Computed values

crystal  space group  case  theory  remark  result
tetragonal In4Sb3Se  No. 121  In_Sb^{0} defect (site 1 of 2), 32-atom supercell  r2SCAN  -  electronic density of states near the Fermi level (within about 0.4 eV) 0.202 states/eV per atom
orthorhombic Sc2Cu2Al2InSn  No. 65  -  HSE06  -  electronic density of states near the Fermi level (within about 0.4 eV) 0.363 states/eV per atom; formation energy referenced to the Pmmm phases of ScCuAlSn and ScCuAlIn -5.434 meV per atom
monoclinic Hf2ZnC  No. 11  V_Zn^{0} defect, 32-atom supercell  PBEsol  -  electronic density of states near the Fermi level (within about 0.4 eV) 0.448 states/eV per atom
rhombohedral Ca3Rh8In  No. 160  Pt_Rh defect (site 2 of 4), substituted fraction x = 1/32  PBEsol  -  electronic density of states near the Fermi level (within about 0.4 eV) 1.014 states/eV per atom
orthorhombic Ca5Ga2Al  No. 69  -  LDA  -  electronic density of states near the Fermi level (within about 0.4 eV) 0.881 states/eV per atom
tetragonal Ca2Pt4Zn3Ga  No. 115  V_Zn^{0} defect (4-fold site), 30-atom supercell  r2SCAN  -  electronic density of states near the Fermi level (within about 0.4 eV) 0.305 states/eV per atom
TaWMo4Al2  R-3m  -  OFR2  -  electronic density of states near the Fermi level (within about 0.4 eV) 0.957 states/eV per atom
tetragonal TiMo7  No. 123  -  PBEsol  -  electronic density of states near the Fermi level (within about 0.4 eV) 0.553 states/eV per atom
tetragonal Ca2Ir4Ga3Sn  No. 115  Ca_Ga^{0} defect (4-fold site), 30-atom supercell  AM05  -  electronic density of states near the Fermi level (within about 0.4 eV) 0.401 states/eV per atom
tetragonal Mg2LaSi2  No. 123  -  MS1  -  electronic density of states near the Fermi level (within about 0.4 eV) 0.317 states/eV per atom
Zr3In  I4/mmm  Hf substituting for Zr (site 1 of 2), 1 in 27  PBEsol  -  electronic density of states near the Fermi level (within about 0.4 eV) 0.949 states/eV per atom
orthorhombic Cd6SSe5  No. 65  -  LDA  -  electronic density of states near the Fermi level (within about 0.4 eV) 0.368 states/eV per atom
hexagonal U2CuAuSn2  No. 187  -  rVV10  -  electronic density of states near the Fermi level (within about 0.4 eV) 1.410 states/eV per atom; spin polarization near the Fermi level 49.84 %; maximum spin magnetic moment on a single atom 2.334 μ_B
tetragonal TaPd12Sn3  No. 123  Ga_Sn defect (site 2 of 2), substituted fraction x = 1/6  PBEsol  -  electronic density of states near the Fermi level (within about 0.4 eV) 0.237 states/eV per atom
rhombohedral Hf2InN  No. 160  V_Hf^{0} defect (site 2 of 2), 28-atom supercell  PBEsol  -  electronic density of states near the Fermi level (within about 0.4 eV) 0.361 states/eV per atom
tetragonal YScSe2  No. 123  Y_i^{0} defect, 32-atom supercell  r2SCAN+D3(BJ)-ATM+SOC  doubtful: a label or description may not fit the structure that was computed  electronic density of states near the Fermi level (within about 0.4 eV) 0.497 states/eV per atom
tetragonal Ta4FePt  No. 124  Pt_Ta^{0} defect, 24-atom supercell  HSE06  -  electronic density of states near the Fermi level (within about 0.4 eV) 0.618 states/eV per atom
rhombohedral Mg9LaY2  No. 166  Ba_La defect, substituted fraction x = 1/4  HSE06  -  electronic density of states near the Fermi level (within about 0.4 eV) 0.689 states/eV per atom
rhombohedral Fe2SnBiO6  No. 146  -  r2SCAN  not the ground state  electronic density of states near the Fermi level (within about 0.4 eV) 0.381 states/eV per atom; spin polarization near the Fermi level -100 %; maximum spin magnetic moment on a single atom 3.855 μ_B
tetragonal PtPd6Ag  No. 123  Pt_Pd^{0} defect (next to 2 Ag, 8 Pd and 2 Pt), 32-atom supercell  PBEsol  -  electronic density of states near the Fermi level (within about 0.4 eV) 1.462 states/eV per atom
NbFe2  Fd-3m  -  HSE06  -  electronic density of states near the Fermi level (within about 0.4 eV) 0.662 states/eV per atom; spin polarization near the Fermi level 44.34 %; maximum spin magnetic moment on a single atom 2.834 μ_B
cubic Sr3MgO  No. 221  V_O^{0} defect, 40-atom supercell  PBEsol  -  electronic density of states near the Fermi level (within about 0.4 eV) 0.774 states/eV per atom
trigonal Sr3Cu4As4  No. 164  -  SOGGA  -  electronic density of states near the Fermi level (within about 0.4 eV) 0.372 states/eV per atom
orthorhombic B5N4As  No. 44  -  HSE06  -  electronic density of states near the Fermi level (within about 0.4 eV) 0.008 states/eV per atom
Heusler MgNi2In  -  -  PBEsol  -  electronic density of states near the Fermi level (within about 0.4 eV) 0.587 states/eV per atom
monoclinic ZrTi6Ge4  No. 12  -  r2SCAN+D3(BJ)-ATM  -  electronic density of states near the Fermi level (within about 0.4 eV) 0.902 states/eV per atom
alpha-ThSi2-type LaGe2  -  As_Ge defect, substituted fraction x = 1/20  r2SCAN+SOC  -  electronic density of states near the Fermi level (within about 0.4 eV) 0.433 states/eV per atom
tetragonal Ca2Ru2O7  No. 141  Pd_Ru defect, substituted fraction x = 1/8  r2SCAN  -  electronic density of states near the Fermi level (within about 0.4 eV) 0.628 states/eV per atom
MnFe6Co7  P2/m  Ag substituting for Fe (site 1 of 3), 8.33% Ag  HISS  -  electronic density of states near the Fermi level (within about 0.4 eV) 0.269 states/eV per atom; spin polarization near the Fermi level -25.83 %; cell spin magnetic moment 66.39 μ_B; maximum spin magnetic moment on a single atom 3.841 μ_B
Cm3CdO4  Pm-3m  -  LDA+U+SOC  not the ground state; doubtful  electronic density of states near the Fermi level (within about 0.4 eV) 0.329 states/eV per atom
rhombohedral Pd3CuSe6  No. 146  -  optB86b-vdW  -  electronic density of states near the Fermi level (within about 0.4 eV) 0.450 states/eV per atom
orthorhombic Hf2MoPtSi2  No. 31  -  HSE06  -  electronic density of states near the Fermi level (within about 0.4 eV) 0.395 states/eV per atom